Q: What does SOGGA give for TiIrPt2 (P4/mmm)?
A: The average volume per atom is 14 Å3/atom.

Q: What does MS2 give for Ti₂InN MAX phase (remark: doubtful: it includes the strain energy of another functional's geometry)?
A: The ΔH_f is -1.2 eV/atom.